amorphous In-Zn oxide (In:Zn = 1:1), O atom (bonded to 3 In at 2.02 to 2.32 Å), defect-free, quenched sample 5
functional: HSE06 on r²SCAN geometries
remark: such values missed their lab check; a learned potential made the glass
quadrupole coupling C_Q of ¹⁷O: 6.34 MHz

amorphous Ga-Zn oxide (Ga:Zn = 5:1), O atom (bonded to 3 Ga; 3.82 Å from the defect) at interstitial H (charge -1; as H on metal; nearest metals Zn at 1.6 Å, Ga at 1.7 Å, Ga at 3.0 Å, Ga at 3.1 Å and Ga at 3.6 Å)
functional: HSE06 on r²SCAN geometries
remark: such values missed their lab check; a learned potential made the glass; usually not the lowest form at this charge
quadrupole coupling C_Q of ¹⁷O: 5.87 MHz

a-In-Ga-O (cation ratio In:Ga = 1:2), O atom (bonded to 2 In and 1 Ga at 1.79 to 2.11 Å), defect-free, quenched sample 5
functional: DFT (r2SCAN)
remark: such values missed their lab check; a learned potential made the glass
quadrupole coupling C_Q of ¹⁷O: 3.69 MHz
field-gradient asymmetry η: 0.36

In-Ga-Zn oxide (amorphous, 1:1:4 metal atomic ratio), O atom (bonded to 1 Ga and 2 Zn at 1.83 to 1.94 Å), defect-free, quenched sample 5
functional: DFT (r2SCAN)
remark: such values missed their lab check; a learned potential made the glass
quadrupole coupling C_Q of ¹⁷O: 5.21 MHz
field-gradient asymmetry η: 0.49

In-Ga-Zn oxide (amorphous, 4:1:1 metal atomic ratio), O atom (bonded to 2 In and 1 Zn; 3.14 Å from the defect) at an O vacancy holding two H (charge 0; as two H on metals; the missing O was bonded to 3 In and 1 Zn; nearest metals In at 2.2 Å, Zn at 2.2 Å, In at 2.3 Å, In at 2.5 Å and Ga at 3.2 Å)
functional: DFT (r2SCAN)
remark: such values missed their lab check; a learned potential made the glass
quadrupole coupling C_Q of ¹⁷O: 5.44 MHz
field-gradient asymmetry η: 0.57

amorphous-phase In2O3, O atom (bonded to 3 In; 3.46 Å from the defect) at two interstitial H from a split H2 (charge 0; as one H on metal and a hydroxyl; the metals nearest to either H are In at 1.7 Å, In at 2.7 Å, In at 2.8 Å, In at 2.9 Å and In at 3.2 Å)
functional: LAK on r²SCAN geometries
remark: such values missed their lab check; a learned potential made the glass; includes a lasting rearrangement of the glass
quadrupole coupling C_Q of ¹⁷O: 5.85 MHz

a-In-Zn-O (cation ratio In:Zn = 5:1), O atom (bonded to 2 In and 2 Zn; 3.51 Å from the defect) at interstitial H (charge -1; as H on metal; nearest metals Zn at 1.8 Å, In at 2.0 Å, In at 3.3 Å, In at 3.3 Å and In at 3.4 Å)
functional: LAK on r²SCAN geometries
remark: such values missed their lab check; a learned potential made the glass; usually not the lowest form at this charge
quadrupole coupling C_Q of ¹⁷O: 3.75 MHz

a-InGaZnO4 model prepared by cooling at 3 K/ps, O atom (bonded to 1 In, 1 Ga and 2 Zn; 2.74 Å from the defect) at an O vacancy with one H 4.4 Å away (charge +1; as H on metal; the missing O was bonded to 2 Ga and 1 Zn; the metals nearest to the vacant site are Ga at 1.8 Å, Ga at 2.0 Å, Zn at 2.7 Å, Zn at 2.9 Å and Zn at 3.2 Å)
functional: LAK on r²SCAN geometries
remark: such values missed their lab check; a learned potential made the glass; the sign means little, as η is near 1
quadrupole coupling C_Q of ¹⁷O: 2.46 MHz